Within r2SCAN, tetragonal In₄MgSc₃ (#139) (remark: the magnetic order is undecided) is found to have a magnetic moment per atom of 0.1 Bohr magnetons per atom.
Within r2SCAN+U, monoclinic Mn₁₅ZnO₄F₂₄ (#8) (remark: the magnetic order is undecided) is found to have a magnetic moment per atom of 0.1 Bohr magnetons per atom.
orthorhombic CdNiZr (#63) was studied in r2SCAN, where its magnetic moment per atom equals 0.0 Bohr magnetons per atom.
monoclinic TaInSr₂O₆ (#14) was studied in HSE06, where its magnetic moment per atom equals 0.0 Bohr magnetons per atom.
Within r2SCAN, cubic ZnRh₂Si (#225) is found to have a magnetic moment per atom of 0.0 Bohr magnetons per atom.
Within r2SCAN+rVV10, antiperovskite Y3TlC (Pm-3m) is found to have a magnetic moment per atom of 0.0 Bohr magnetons per atom.
tetragonal PtTe (#84) was studied in r2SCAN+rVV10, where its magnetic moment per atom equals 0.0 Bohr magnetons per atom.
LaMn2P2 (I4/mmm) was studied in r2SCAN, where its magnetic moment per atom equals 0.0 Bohr magnetons per atom.
Within r2SCANh, trigonal VBaTeO₆ (#163) is found to have a magnetic moment per atom of 0.0 Bohr magnetons per atom.
monoclinic Ti₂Sc₃N₄ (#12) was studied in r2SCAN, where its magnetic moment per atom equals 0.0 Bohr magnetons per atom.
trigonal Ti₆ON₂ (#162) was studied in r2SCAN+rVV10, where its magnetic moment per atom equals 0.0 Bohr magnetons per atom.
Within r2SCAN+rVV10, monoclinic Bi₅Ba₅O₁₃ (#5) is found to have a magnetic moment per atom of 0.0 Bohr magnetons per atom.
rhombohedral Nb₄SnBa₆O₁₈ (#166) was studied in HSE06, where its magnetic moment per atom equals 0.0 Bohr magnetons per atom.
orthorhombic V₂ZrC (#65) was studied in r2SCAN+rVV10 (remark: the magnetic order is undecided), where its magnetic moment per atom equals 0.0 Bohr magnetons per atom.
monoclinic Co₃Sc₂Si₅ (#15) was studied in r2SCAN (remark: the magnetic order is undecided), where its magnetic moment per atom equals 0.0 Bohr magnetons per atom.
trigonal Pb₃Sr₉O₂ (#164) was studied in r2SCAN, where its magnetic moment per atom equals 0.0 Bohr magnetons per atom.